Within transition-state theory on HSE06-D3(BJ)//r²SCAN+rVV10 with a ωB97M-V cluster correction, the etch step (*O)Si(CH3)3 + HF(g) + H2O(g) → *OH + H2O(g) + SiF(CH3)3(g) (HF breaking the last Si-O back bond, with H2O as the proton's relay) on α-cristobalite SiO2(101) surface with 4.9 single silanols/nm² (1.63 nm² cell) (remark: r2SCAN+rVV10 missed its lab check on barriers) is found to have a base-10 logarithm of the first-order rate constant in s⁻¹ for reaction of the adsorbed reactant at 25 °C of -15.4, a base-10 logarithm of the first-order rate constant in s⁻¹ for reaction of the adsorbed reactant at 250 °C of -3.7 and a base-10 logarithm of the first-order rate constant in s⁻¹ for reaction of the adsorbed reactant at 600 °C of 2.4. Within transition-state theory on r²SCAN+rVV10, the etch step (*N)Si(OH)3 + H2O(g) + H2O(g) → *NH + H2O(g) + Si(OH)4(g) (H2O breaking the last Si-N back bond, with a second H2O as the proton's relay; once the site has reacted with 2 H2O) on a-Si3N4 surface at coverages of 4.3 nm⁻² for NH2 and 4.3 nm⁻² for NH (at the Si that starts bonded to O at 1.62, O at 1.64, O at 1.64 and N at 1.75 Å, whose 1.75 Å bond breaks, 1.16 nm² cell) (remark: this method missed its lab check on barriers; a higher saddle may lie on the way; a lower path may exist; its edge-sharing tetrahedra may be unusually reactive; one patch of a glass that a learned potential made; one site of one small amorphous model; the surface is metastable, as it has a lower form) is found to have a base-10 logarithm of the first-order rate constant in s⁻¹ for reaction of the adsorbed reactant at 25 °C of -25.2, a base-10 logarithm of the first-order rate constant in s⁻¹ for reaction of the adsorbed reactant at 250 °C of -9.7 and a base-10 logarithm of the first-order rate constant in s⁻¹ for reaction of the adsorbed reactant at 600 °C of -1.6.